{"compound": "amorphous InGaZnO4 generated with a cooling rate of 270 K/ps", "system": "Zn atom (bonded to 3 O; to 4 O without the defect; 2.43 Å from the defect) at an O vacancy holding one H (charge -1; as H on metal; the missing O was bonded to 1 In, 1 Ga and 2 Zn; nearest metals Ga at 1.9 Å, Zn at 2.4 Å, Zn at 2.5 Å, In at 2.9 Å and Ga at 3.4 Å)", "method": "HSE06 on r2SCAN geometries", "remark": "such values missed their lab check; a learned potential made the glass; it may ionize in a larger cell; metals trap two of the electrons, and in HSE06 such forms are almost never as stable as charge +1", "⁶⁷Zn quadrupole coupling constant (C_Q) [MHz]": 60.1}